Calculated properties

[r²SCAN+rVV10] MoSi2-type TaNi2(001)/rhombohedral AlF3(01-12) (remark: this method failed a lab check: work of separation): work of separation = 0.59 J/m²
[r²SCAN+rVV10] cubic VH2(110)/orthorhombic Ag2O3(010) (remark: this method failed a lab check: work of separation): work of separation = 6.83 J/m²
[HSE06 + spin-orbit coupling] In0.125Ga0.875N–Al0.375Ga0.625N heterointerface on GaN(0001): electron barrier from the first layer into the second = 0.761 eV, computed first layer's gap = 2.746 eV, computed second layer's gap = 3.881 eV
[r2SCAN] crystalline HfWN2/amorphous ZrO2 (remark: a learned potential made the glass; this method failed its lab check): effective work function = 4.290 eV
[dielectric-dependent PBE0] amorphous Be0.7Si0.3O1.3/monolayer WS2 gate stack (remark: a learned potential made the glass; this method failed its lab check): computed insulator gap = 8.556 eV
[r²SCAN+rVV10] cubic DyH2(111)/cubic Ge(111): shortest distance across = 2.68 Å, interface dipole = -1.67 eV
[a dielectric-dependent hybrid + spin-orbit coupling] KNbO3–KTa0.75Nb0.25O3 heterointerface on K0.5Ag0.5NbO3(001) (remark: this method failed a lab check: barrier for electrons): electron barrier from the first layer into the second = 0.408 eV
[r²SCAN+rVV10 with HSE06 band edges] cubic CaSe(100)/hexagonal InN(11-20) heterointerface: valence offset (film less substrate) = -0.09 eV, conduction offset (film less substrate) = 2.07 eV
[r²SCAN+rVV10 with HSE06 band edges] Pm-3n Nb3Ge(110) on P-3m1 Ba3MgNb2O9(11-20) (remark: this method failed a lab check: a barrier's change between two metals on one substrate): electron barrier = 0.15 eV, hole barrier = 4.11 eV
[r²SCAN+rVV10] tetragonal CdSiAs2(110)/tetragonal CdGeAs2(110): work of separation = 1.48 J/m², shortest distance across = 2.37 Å, interface dipole = 0.02 eV
[r²SCAN+rVV10 with HSE06 band edges] orthorhombic PdS2(001)/perovskite YScO3(100) heterointerface: valence offset (film less substrate) = 1.83 eV, conduction offset (film less substrate) = -3.56 eV
[r²SCAN+rVV10 with HSE06 band edges] orthorhombic Sb2S3(100)/orthorhombic Bi2S3(100) heterointerface: valence offset (film less substrate) = 0.32 eV
[r²SCAN+rVV10] cubic V3Ge(100)/rock-salt ThSe(100): work of separation = 2.01 J/m², shortest distance across = 2.40 Å, contact potential = 0.92 eV
[r²SCAN+rVV10] tetragonal Nb4N5(001)/cubic InSb(110) (remark: this method failed a lab check: work of separation): work of separation = 0.62 J/m²
[r²SCAN+rVV10] tetragonal MgSiAs2(001)/cubic AlAs(100) heterointerface, fit 2 (remark: not checked against measurements): valence offset (film less substrate) = 0.26 eV, conduction offset (film less substrate) = 0.03 eV
[r²SCAN+rVV10] film of In(101) on Ti-terminated Ti2AlC(0001): spacing = 2.36 Å
[r2SCAN] La incorporated on Ge or Si sites at the SiO2/Si0.5Ge0.5(001) heterojunction interface, 2D concentration of 1.62×10¹⁴ atoms per cm² (remark: includes band bending; a lone dopant may differ; an idealized interface; this method failed its lab check): potential step from the dopant (rise of SiO2's bands against Si0.5Ge0.5's) = -0.70 eV
[r²SCAN+rVV10] tetragonal SnO2(110)/orthorhombic Sn2S3(001): work of separation = 0.47 J/m², shortest distance across = 2.18 Å, interface dipole = 0.86 eV
[r2SCAN] ZrB2 contact on β-Ga2O3(-201): interface energy = -1.23 J/m²
[HSE06] interstitial Na at the Si0.75Ge0.25/Si(110) interface, 2D concentration of 1.19×10¹⁴ atoms per cm² (remark: the alloy is an ordered stand-in): energy relative to the main interface site (as an interstitial, in the interior of Si) = 0.15 eV, energy relative to the main interface site (as an interstitial, in the interface) = 0.00 eV, energy relative to the main interface site (as an interstitial, in the interior of Si0.75Ge0.25) = -0.01 eV
[r²SCAN+rVV10] tetragonal Ti2N(210)/monoclinic La2Si2O7(001): shortest distance across = 2.05 Å, interface dipole = 1.17 eV
[r²SCAN with HSE06 band edges] Ca3Au on Si(001) (remark: this method failed its lab check): electron barrier = 0.13 eV, hole barrier = 0.99 eV
[r²SCAN+rVV10] cubic ScSe(100)/orthorhombic ScSi(001): work of separation = 1.41 J/m², shortest distance across = 2.65 Å, contact potential = -0.71 eV
[HSE06] interfacial selenium impurity on silicon lattice sites, MoSi2(001) on Si(110), 2D concentration of 1.59×10¹⁴ atoms per cm² (remark: an idealized interface; the same calculation in r2SCAN failed its lab check): electron barrier = 0.58 eV, hole barrier = 0.57 eV